DFT results

formula, space group, functional, result
Pb2CdSnCl8, "P2/m, #10", r2SCAN+rVV10, field gradient Vzz (Pb) -4.14 ×10²¹ V/m²; field gradient's asymmetry (Pb) 0.96; field gradient Vzz (Cd) 1.87 ×10²¹ V/m²; field gradient's asymmetry (Cd) 0.60; field gradient Vzz (Sn) 3.87 ×10²¹ V/m²; field gradient's asymmetry (Sn) 0.28
C26H38CuN4O8, P1, r2SCAN+rVV10, other spins edge below the valence band top 0.58 eV; other spins edge above the conduction band bottom 1.79 eV
Tc2O3Br4, "C2/m, #12", r2SCAN+rVV10, energy of formation -1.0 eV per atom
Ba3PdIn3Sn2, "P-62m, #189", r²SCAN, field gradient Vzz (Sn) -30.9 ×10²¹ V/m²; field gradient's asymmetry (Sn) 0.00
V7Ge, I4/mmm, r²SCAN, net moment 0.0 μB per atom
CrTeI, "P3m1, #156", r2SCAN+rVV10, electron density of states mass 1.9 m_e; effective density of conduction states at 300 K 6.4e+19 per cm³; distance to the next conduction band of its spin 0.06 eV; distance to the conduction bottom of the other spin 1.08 eV; hole mass 0.80 m_e; hole density of states mass 1.5 m_e
Sr3FeRhO7, "I4mm, #107", r2SCAN+U, states at the Fermi level per eV per atom of its element (Sr 4d) 0.023; states at the Fermi level per eV per atom of its element (Fe 3d) 0.13; states at the Fermi level per eV per atom of its element (Rh 4d) 0.97; states at the Fermi level per eV per atom of its element (O 2p) 0.18
K2NiVS4, "Fddd, #70", r2SCAN + SOC, "orbital moments (spins along b, Ni) 0.033 μB; orbital moments (spins along b, V) -0.003 μB; orbital moments (spins along a, Ni) 0.050 μB; orbital moments (spins along a, V) -0.008 μB"